Computed values

r2SCAN+rVV10 run on SiOCH, modeled as methylated amorphous SiO2 with 2.8 Si-CH3 and 1.4 OH per nm², reaction O-H* + AlCl3 → O-AlCl2* + HCl at a full inhibitor layer of (dimethylamino)trimethylsilane (bound by SiMe3(NMe2) + H* → SiC3H9* + C2H7N; 0.7 per nm²), 1.45 nm² cell (remark: not checked against measurements; from a constrained structure, not a true saddle; one patch of a glass that a learned potential made; the slab may have a lower form) finished: apparent barrier (transition state vs. separated reactants) = 0.60 eV, barrier height measured from the adsorbed state = 1.81 eV, change in transition-state energy on inhibition, inhibited minus uninhibited, most favourable site on each surface = 1.26 eV
r2SCAN+rVV10 run on Ru(0001) (clean surface), reaction CoCp(CO)2 → Co(C5H5)(CO)* + CO* (CoCp(CO)2 = dicarbonyl(cyclopentadienyl)cobalt) at a full inhibitor layer of (dimethylamino)trimethylsilane (bound by SiMe3(NMe2) → SiC5H14N* + ½ H2; 1.9 per nm²), less one molecule per cell,, 1.57 nm² cell (remark: not checked against measurements) finished: apparent barrier (transition state vs. separated reactants) = -3.21 eV, reaction energy before product desorption, relative to the separated reactants = -3.56 eV
r2SCAN+rVV10 run on amorphous Si3N4 with 4.3 NH2 and 4.3 NH per nm², reaction N-H* + MoO2Cl2 → N-MoO2Cl* + HCl at a full inhibitor layer of dichlorodimethylsilane (bound by SiMe2Cl2 + H* → SiC2H6Cl* + HCl; 2.6 per nm²), 1.16 nm² cell (remark: not checked against measurements; its edge-sharing tetrahedra may be unusually reactive; one patch of a glass that a learned potential made; the slab has a lower form) finished: apparent barrier (transition state vs. separated reactants) = 0.45 eV, barrier height measured from the adsorbed state = 1.27 eV, reaction energy before product desorption, relative to the separated reactants = 0.08 eV, E(separated products) − E(separated reactants) = 0.33 eV
optB88-vdW//r2SCAN+rVV10 run on amorphous Al2O3 with 7.2×10¹⁴ OH/cm², reaction O-[C3H9Si]* + MoO2Cl2 → O-MoOCl2(O[C3H9Si])* at a full inhibitor layer of chlorotrimethylsilane (bound by SiMe3Cl + H* → SiC3H9* + HCl; 2.7 per nm²), 1.11 nm² cell (remark: not checked against measurements; one patch of a glass that a learned potential made; the slab has a lower form) finished: apparent barrier (transition state vs. separated reactants) = 0.76 eV, barrier height measured from the adsorbed state = 1.46 eV, reaction energy before product desorption, relative to the separated reactants = -0.50 eV